Calculated properties

orthorhombic Sr2Si [Pnma], Li on Sr's site, site 4c at 0.15 0.25 0.58
functional: DD-RSH-CAM
acceptor ionization energy (0/−): 0.01 eV
acceptor level (0/−) below Ec: 0.75 eV

cubic ScF3, Mg incorporated on the Sc sublattice
functional: hybrid DFT (HSE06)
remark: further charges may be stable
acceptor ionization energy (0/−): 0.98 eV
acceptor level (0/−) below Ec: 7.82 eV

tetragonal K5AgO2S [P4/mmm], O vacancy
functional: r2SCAN+rVV10 with HSE06 band edges
remark: further charges may be stable
donor level (+/0) above Ev: 1.30 eV
donor ionization energy (+/0): 1.63 eV

4H-SiC, Mo incorporated on the Si sublattice, 2a site at (0, 0, 0)
functional: r2SCAN with HSE06 band edges
double donor level (2+/+) above Ev: 0.81 eV
double donor level (2+/+) below Ec: 2.33 eV
donor level (+/0) above Ev: 1.37 eV
donor ionization energy (+/0): 1.77 eV